First-principles data

compound  space group  theory  average distance between Sb and its 5 nearest neighbours [angstrom]
Nb2Cd3Sb2P2  Cmm2, No. 35  r2SCAN  2.815